{"formula": "GeY₂Te₄", "sg": "I-4m2", "case": "at the lattice parameters of GeSb₂Te₄", "xc": "r2SCAN", "mean nearest-neighbor separation [Å]": 3.018, "Y-site bond length averaged over the 6 nearest neighbours [Å]": 3.043}
{"formula": "scandium aluminate", "sg": "R32", "xc": "PBE", "E_f [eV per atom]": -3.20}
{"formula": "Mn₂FeCuO₆", "sg": "R3", "xc": "PBEsol", "maximum local spin moment [Bohr magnetons]": 3.331}
{"formula": "Al₃Co", "sg": "Pm-3m", "case": "-1.2% uniaxial strain parallel to [111]", "xc": "SCAN", "density of electronic states g(E) within roughly 0.2 eV on either side of the Fermi level [states/eV per atom]": 0.337}